compound, symmetry, case, method, result
rubidium copper gold carbide Rb2CuAuC4, "Pmmm, No. 47", -, PET-OMat-S (machine-learned potential), volume 27 Å^3/atom
ordered Mg0.75Cd0.25Te, "P-43m, No. 215", uniaxially strained by -0.5% along [111], DFT-r2SCAN, cell length a 6.479 Å; density ρ 4.247 g/cm^3; mean distance to the closest neighbouring atom 2.797 Å; min. Mg–1NN distance 2.791 Å; distance from magnesium to the furthest atom in its first coordination sphere 2.795 Å; average strain perpendicular to the loading direction 0.141 %
ZrRuAl, P-62m, -, PET-OMat-S (machine-learned potential), bulk elastic modulus 148 GPa
Al4BSb5, "R3m, No. 160", -, DFT-r2SCAN, lowest zone-center optical phonon frequency (negative if imaginary) 39.17 cm-1
fluorite-type LuH2, Fm-3m, -, DFT-r2SCAN, density of states N(E) averaged over approximately EF ± 0.4 eV 0.181 states/eV per atom; direction-averaged ωp 5.279 eV; directionally averaged resistivity–mean free path product 13.88 10⁻¹⁶ Ω m²
silver zirconium chloride Ag2ZrCl6, "R-3, No. 148", -, r2SCAN+rVV10, reciprocal of the direction-averaged inverse hole effective mass 2.184 m_e
potassium silver zirconium selenide KAg3ZrSe4, "P-43m, No. 215", uniaxially strained by -0.8% along [110], HISS, calculated minimum direct energy gap 3.211 eV; E_strain 0.072 meV atom⁻¹; applied uniaxial stress (σ > 0 for tension) -0.093 GPa
Sc4As3Se, "Pm-3m, No. 221", -, DFT-PBEsol, density of states N(E) averaged over approximately EF ± 0.2 eV 0.229 states/eV per atom; polycrystalline shear modulus in the Voigt-Reuss-Hill approximation 59.77 GPa; Hill-averaged Young's modulus 147.9 GPa; elastic tensor component C11 216.3 GPa; elastic tensor component C12 32.93 GPa; elastic tensor component C44 44.59 GPa